Compound & Space group & System & Functional & Result \\
\hline
AgLiAu$_{6}$ & Cmmm, No. 65 & uniaxial [010] strain of -0.75% & DFT (PBEsol) & lowest optical-branch frequency at the BZ center (negative for an imaginary mode) 54.26 cm^-1 \\
CrTa$_{3}$ & P4/mmm, No. 123 & - & SevenNet-l3i5 (machine-learned potential) & lowest optical-branch frequency at the BZ center (negative for an imaginary mode) 79.21 cm^-1 \\
HfZr2Ag & P4/mmm & - & hybrid DFT (HSE06) & lowest optical-branch frequency at the BZ center (negative for an imaginary mode) 87.38 cm^-1 \\
Hg$_{2}$CdS$_{2}$Se & C2, No. 5 & - & DFT (r2SCAN) & lowest optical-branch frequency at the BZ center (negative for an imaginary mode) 33.25 cm^-1; orientationally averaged electronic relative permittivity ε$_{r}$,∞ 7.137; direction-averaged n(0) 2.671 \\
Pd$_{3}$Se$_{2}$ & R32, No. 155 & - & MACE-MPA-0 (machine-learned potential) & lowest optical-branch frequency at the BZ center (negative for an imaginary mode) 83.61 cm^-1 \\
Ni$_{4}$PdMo & F-43m, No. 216 & - & hybrid DFT (HSE06) & lowest optical-branch frequency at the BZ center (negative for an imaginary mode) 55.92 cm^-1 \\
AlB4N5 & I-4m2 & - & DFT (r2SCAN) & lowest optical-branch frequency at the BZ center (negative for an imaginary mode) 256.9 cm^-1; average κ$_{L}$ at room temperature 238.4 W/(m·K); phonon thermal conductivity κ$_{ph}$ in the plane normal to c at room temperature 291.7 W/(m·K); average κ$_{L}$ at room temperature (isotopically pure) 279.3 W/(m·K) \\
C15 NbCo2 & Fd-3m & +3% uniaxial strain along [111], other dimensions held & DFT (r2SCAN) & lowest optical-branch frequency at the BZ center (negative for an imaginary mode) -81.65 cm^-1 \\